DFT results

GGA-PBEsol predicts that zirconium(IV) oxide in P42/nmc, No. 137 (+1.5% biaxial strain parallel to (110)) has an energy relative to the unstrained cell of 5.845 meV/atom and a mean in-plane stress, positive in tension of 5.620 GPa.
SevenNet-l3i5 (machine-learned potential) predicts that ordered Sn0.25Ge0.25Si0.5O2 in Cmm2, No. 35 (+0.8% biaxial strain parallel to (100)) has an energy relative to the unstrained cell of 2.229 meV/atom and a mean in-plane stress, positive in tension of 4.643 GPa.
non-SCC DFTB (tight binding) predicts that silicon(IV) oxide in Ama2, No. 40 (+2% biaxial strain parallel to (100)) has an energy relative to the unstrained cell of 2.619 meV/atom and a mean in-plane stress, positive in tension of 1.510 GPa.
PET-OMAD-S (machine-learned potential) predicts that ordered Ta0.5Nb0.5N in P-6m2, No. 187 (under uniaxial strain of +2% in the [0001] direction) has an energy relative to the unstrained cell of 8.430 meV/atom and a uniaxial stress, positive in tension of 12.49 GPa.
GGA-PBE predicts that Ru2MoTi in P4/mmm, No. 123 (under uniaxial strain of +1% in the [001] direction) (remark: doubtful) has an energy relative to the unstrained cell of 0.845 meV/atom.
GGA-PBE gives ordered Hf1.5Zr0.5CN in C2/m, No. 12 (-2.4% biaxial strain parallel to (001)) (remark: doubtful) an energy relative to the unstrained cell of 26.04 meV/atom.
PET-MAD-S 1.6 (machine-learned potential) predicts that GaAgSeS in I212121, No. 24 (-3% biaxial strain parallel to (001)) has an energy relative to the unstrained cell of 7.552 meV/atom and a mean in-plane stress, positive in tension of -1.799 GPa.
Stillinger-Weber (force field) predicts that CdHgSe2 in P-4m2 (+0.5% biaxial strain in the (001) plane) has an energy relative to the unstrained cell of 0.338 meV/atom and a mean in-plane stress, positive in tension of 0.385 GPa.
PET-OMat-S (machine-learned potential) predicts that Ru2SnPb3O9 in P4/mmm, No. 123 (-1% biaxial strain parallel to (100)) has an energy relative to the unstrained cell of 2.152 meV/atom and a mean in-plane stress, positive in tension of -2.607 GPa.
PBE+D3(BJ) gives Bi2TeSe in P3m1 (+2% biaxial strain in the (0001) plane) an energy relative to the unstrained cell of 5.313 meV/atom and a mean in-plane stress, positive in tension of 1.339 GPa.
PBE+D3(BJ) predicts that zirconium(III) chloride in P63/mcm, No. 193 ((11-20) in-plane biaxial strain of +2%, no out-of-plane cell relaxation) has an energy relative to the unstrained cell of 3.480 meV/atom and a mean in-plane stress, positive in tension of 1.152 GPa.
PBE+D3 predicts that rubidium graphite in P6/mmm, No. 191 (-1% biaxial strain parallel to (0001)) (remark: doubtful) has an energy relative to the unstrained cell of 5.554 meV/atom.